{"formula": "Rh₂InSi (rhodium indium silicide)", "sg": "Pmmn", "xc": "r2SCAN", "compression modulus [GPa]": 156}
{"formula": "Ti3O3N2", "sg": "Cmcm", "xc": "HSE06", "calculated band gap [eV]": 2.78}
{"formula": "NaNdBr₄ (sodium neodymium bromide)", "sg": "P2/c", "xc": "r2SCAN+rVV10", "remark": "4f moments left out", "magnetization M [Bohr magnetons per atom]": 0.00}
{"formula": "α-quartz-type GaAsO₄", "sg": "P3₁21", "xc": "r2SCAN", "magnetization M [Bohr magnetons per atom]": 0.00}
{"formula": "CaV₃O₈ (calcium vanadium oxide)", "sg": "C2/m", "xc": "r2SCANh", "calculated band gap [eV]": 1.72}
{"formula": "antiperovskite Mg₃AsN", "xc": "r2SCAN", "enthalpy of formation [eV per atom]": -0.88}
{"formula": "hexagonal Y₂O₂S", "case": "(01-11) surface", "xc": "r2SCAN", "ionization potential [eV]": 5.40}
{"formula": "CsNO₃", "sg": "Pmmn", "xc": "r2SCAN", "calculated band gap [eV]": 3.73}
{"formula": "Ga₂AlN₃ (gallium aluminum nitride)", "sg": "Imm2", "xc": "G0W0@r2SCAN (with r2SCAN's spin-orbit coupling added)", "calculated minimum direct band gap (G0W0+SOC) [eV]": 4.16, "calculated energy difference between the lowest direct and fundamental quasiparticle gaps (G₀W₀ including spin–orbit coupling) [eV]": 0.00}
{"formula": "Ca₄Mg₃H₁₄ (calcium magnesium hydride)", "sg": "P-62m", "case": "gap: G0W0, wavelength: 589, thickness: 500", "xc": "r2SCAN with independent particles and G0W0's gap", "spread of the absorption onset energy E_onset between polarisations [eV]": 0.22, "absorption coefficient at 589 nm [per μm]": 0.00, "theoretical maximum solar cell efficiency for a film 500 nm thick [%]": 0.0, "IPA optical dielectric constant": 3.39, "Abbe number": 30.4}
{"formula": "monoclinic GaAlO₃", "xc": "r2SCAN", "shear modulus of elasticity [GPa]": 94, "E-modulus [GPa]": 244}
{"formula": "ordered Mg₀.₅Cd₀.₅Se", "sg": "Pmn2₁", "xc": "r2SCAN+rVV10", "shear modulus of elasticity [GPa]": 16, "E-modulus [GPa]": 43}
{"formula": "Ga₂AlAsTe₃", "sg": "Cm", "xc": "r2SCAN", "cell volume per atom [A^3/atom]": 28.9}
{"formula": "Sc3Se3S", "sg": "I4132", "xc": "Meep, on r2SCAN", "wire grid polarizer contrast ratio at 365 nm [dB]": 13.4, "wire-grid polarizer transmittance at 365 nm [%]": 73}
{"formula": "BaCdBi2", "sg": "I4/mmm", "xc": "r2SCAN", "calculated band gap [eV]": 0.00}
{"formula": "CuHg₂InS₄ (copper mercury indium sulfide)", "sg": "Pmn2₁", "case": "(110) surface", "xc": "r2SCAN", "ionization potential [eV]": 5.36}
{"formula": "Bi₃AsTe₆", "sg": "R3m", "xc": "r2SCAN with independent particles and HSE06's gap, at long wavelengths", "zero-frequency birefringence at the independent-particle level": 0.464, "long-wavelength refractive index (IPA)": 4.94}
{"formula": "Zn2SiS4", "sg": "I-4", "xc": "Meep, on r2SCAN with the gap of HSE06", "wire grid polarizer contrast ratio at 193 nm [dB]": 33.4, "wire-grid polarizer transmittance at 193 nm [%]": 21}
{"formula": "orthorhombic CaMoO₃", "xc": "r2SCAN+U", "shear modulus of elasticity [GPa]": 83, "E-modulus [GPa]": 216}
{"formula": "Cu₂ZnSiTeS₃", "sg": "Cm", "xc": "r2SCAN+rVV10", "compression modulus [GPa]": 80}
{"formula": "BiSb2Se4", "sg": "R-3m", "xc": "r2SCAN+rVV10", "cell volume per atom [A^3/atom]": 28.0}
{"formula": "CsFeSiO4", "sg": "Pna21", "case": "gap: HSE06, wavelength: 589, thickness: 500", "xc": "r2SCAN with independent particles and HSE06's gap, where absorption reaches 1 per μm", "remark": "by direct transitions alone, 0.04 eV above the indirect gap", "threshold energy hν for an absorption coefficient of 1 per micron [eV]": 4.68}
{"formula": "Np-Ir-Sn compound NpIrSn", "sg": "Amm2", "xc": "r2SCAN", "calculated density [g/cm3]": 14.04, "energy above the convex hull of competing phases [meV atom⁻¹]": -110, "cohesive energy (E_coh) [eV per atom]": 5.67, "total density of states (TDOS) at EF [per eV per atom]": 0.69}
{"formula": "SrSnBr₄ (strontium tin bromide)", "sg": "C2/m", "xc": "strained cells' stresses (r2SCAN+rVV10)", "input longitudinal modulus for the AMSET calculation [GPa]": 25}